trigonal Hf3S3Se2Te [P3m1], +1.5% biaxial strain in the (0001) plane; MS0; average DOS within approximately ±0.2 eV of the Fermi level: 0.155 states/eV per atom
monoclinic Cs2KCo3Se6 (cesium potassium cobalt selenide) [C2/m]; HSE06 hybrid DFT; atomic volume: 23 Å^3/atom
tetragonal BaCd2Sb (barium cadmium antimonide) [P4mm]; HSE06 hybrid DFT; atomic volume: 33 Å^3/atom
rhombohedral LaScIn2O6 (lanthanum scandium indium oxide) [R-3]; optPBE-vdW (remark: doubtful); harmonic average of the effective mass of holes over crystal directions: 2.310 m_e
Mo3AsP2 [P-6m2]; PET-OMat-S (machine-learned potential) (remark: without LO-TO splitting); maximum zone-center phonon frequency (no LO-TO splitting): 430 1/cm
hexagonal Cu-Zn-Ga compound Cu6ZnGa [P-6m2]; SCAN+rVV10; average DOS within approximately ±0.2 eV of the Fermi level: 0.271 states/eV per atom
cubic ZrPtGe (zirconium platinum germanide) [F-43m], at 6 GPa; PBEsol on HSE06 bands + SOC; spherically averaged electron mobility μ_n (300 K): 69.56 cm2/V·s; μ_p at 300 K (isotropic average): 187.8 cm2/V·s
rhombohedral Rb2InBiI6 (rubidium indium bismuth iodide) [R-3], -3.6% biaxial strain in the (11-20) plane, other dimensions held; DFT (PBEsol); mean nearest-neighbour distance: 3.160 Å; shortest Rb–X distance (X in the first shell): 3.592 Å; longest Rb–neighbour distance in the first coordination sphere: 4.096 Å
hexagonal LaHBrI [P63mc]; HSE06+D3; calculated E_g (direct): 4.516 eV
rhombohedral Ga2Al3N3P2 [R3m]; r2SCAN+SOC; average DOS within approximately ±0.2 eV of the Fermi level: 0.052 states/eV per atom
orthorhombic Nb-Mn compound Nb5Mn [Cmmm]; r2SCAN+rVV10; atomic volume: 17 Å^3/atom
tetragonal Si5C3 [I-42m], +3% uniaxial strain along [001]; MS-PBEl; E_strained − E_unstrained: 8.450 meV atom⁻¹; uniaxial tensile stress (negative in compression): 7.391 GPa
monoclinic MgCd2PbSSe3 [Pm]; PET-OMAD-S (machine-learned potential); atomic volume: 28 Å^3/atom
CdSiN2 [I-42d]; PET-OMAD-S+D3(BJ) (machine-learned potential); atomic volume: 12 Å^3/atom
tetragonal ordered CaS0.75Se0.25 [P4/mmm], at 1.5 GPa; r2SCAN meta-GGA; calculated band gap: 2.6 eV
monoclinic AuGeAs2 [C2/m], +1% biaxial strain in the (100) plane; MACE-MPA-0 (machine-learned potential); lowest ω_opt(Γ) (< 0 if imaginary): 52.20 1/cm
MgIrCuGa [F-43m]; revTPSS; average DOS within approximately ±0.2 eV of the Fermi level: 0.371 states/eV per atom; mean carrier speed at the Fermi energy: 7.896 10⁵ m/s
rhombohedral ordered Cd0.5Zn0.5Te [R3m], +2.25% shear strain between [1-100] and [0001]; DFT-LDA; calculated band gap: 0.5 eV
Cu4ZnAl [C2/m], -1.5% biaxial strain in the (100) plane; DFT (PBEsol) (remark: without LO-TO splitting); maximum zone-center phonon frequency (no LO-TO splitting): 338 1/cm
hexagonal LiTaSe2 (lithium tantalum selenide) [P-6m2]; SCAN; formation energy from the elements: -1.0 eV per atom
tetragonal MgSn2S3 (magnesium tin sulfide) [I4/mmm]; DFT-LDA; atomic volume: 22 Å^3/atom
hexagonal In-Cu compound InCu [P63/mmc], at 5 GPa; AM05; calculated band gap: 0.0 eV
ε-Ti2N [P42/mnm], -1% biaxial strain in the (110) plane; HSE06 hybrid DFT (remark: without LO-TO splitting); maximum zone-center phonon frequency (no LO-TO splitting): 685 1/cm
NaCl-type MgTe; HSE06 hybrid DFT (remark: doubtful: it includes the strain energy of another functional's geometry); energy difference ΔE with respect to the zincblende phase: 73.60 meV atom⁻¹